compound, system, functional, remark, reaction enthalpy at 298 K [eV]
reaction Rh(Me-amd)(CO)2(g) → Rh(s) + CH3NC(CH3)NCH2(g) + 2 CO(g) + 1/2 H2(g), "Me-amd: N,N'-dimethylacetamidinate", ωB97M(2) with measured sublimation enthalpies, the same calculation in ωB97M-V missed its lab check, 1.81
reaction Mo((CH3)3CN)2(N(CH3)2)2(g) + 12 O2(g) → Mo(s) + 12 CO2(g) + 15 H2(g) + 2 N2(g), -, ωB97M(2) with measured sublimation enthalpies, the same calculation in ωB97M-V missed its lab check, -46.62
reaction WH2Cp2(g) + 4 H2(g) → W(s) + 5 C2H4(g), -, ωB97M-V with measured sublimation enthalpies, this method missed its lab check, -0.44
reaction Pt(MeCp)(CH3)3(g) + 9 (CH3)2NNH2(g) → Pt(s) + 9 CH3NCH2(g) + 9 HCN(g) + 17 H2(g), -, ωB97M-V with measured sublimation enthalpies, this method missed its lab check, 11.65
the reaction Co(acac)2(g) + BH3(g) → Co(s) + BH2OC(CH3)(CHC(CH3)(O))(g) + 2 C2H4(g) + CO2(g), acac: acetylacetonate, ωB97M(2) with measured sublimation enthalpies, the same calculation in ωB97M-V missed its lab check, -0.74
reaction 1/2 [Cu(Me-amd)]2(g) + 1/4 O3(g) → Cu(s) + 3/4 HMe-amd(g) + 1/4 CH3NC(CH3)NCO(g) + 1/4 O2(g), "HMe-amd: N,N'-dimethylacetamidine, Me-amd: N,N'-dimethylacetamidinate", CCSD(T) with measured sublimation enthalpies, -, -0.74
the reaction 13/3 Al(CH3CH(CH2)CH3)3(g) + [RuCl2(CO)3]2(g) → Ru2Al3(s) + 4/3 AlCl3(g) + 13 CH3C(CH2)CH3(g) + 6 CO(g) + 13/2 H2(g), -, ωB97M-V with measured sublimation enthalpies and rev-vdW-DF2's formation energy of the solid, this method missed its lab check, 5.02
balanced reaction MoF₆(g) + 14/3 SiH₃Cl(g) → MoSi₂(s) + 7/6 SiCl₄(g) + 3/2 SiF₄(g) + 7 H₂(g), -, CCSD(T) with measured sublimation enthalpies and rev-vdW-DF2's formation energy of the solid, -, -11.46
the reaction Ir(MeCp)(chd)(g) + 41/3 O2(g) → Ir(s) + 12 CO2(g) + 25/6 H2(g) + 10/3 H2O(g), "chd: 1,3-cyclohexadiene", ωB97M-V with measured sublimation enthalpies, this method missed its lab check, -58.11
reaction Ru(EtCp)(dmpd)(g) + 10 O3(g) → Ru(s) + 14 CO2(g) + 8 H2(g) + 2 H2O(g), "dmpd: 2,4-dimethylpentadienyl", ωB97M(2) with measured sublimation enthalpies, the same calculation in ωB97M-V missed its lab check, -80.40
reaction NiCp(NO)(g) + 5/2 H2(g) → Ni(s) + 5/2 C2H4(g) + NO(g), -, CCSD(T) with measured sublimation enthalpies, -, 0.75
reaction Co(iPr-dad)2(g) + Si2H6(g) → CoSi2(s) + 2 iPr-dad(g) + 3 H2(g), "iPr-dad: 1,4-diisopropyl-1,4-diazabutadiene", ωB97M-V with measured sublimation enthalpies and rev-vdW-DF2's formation energy of the solid, this method missed its lab check, -1.49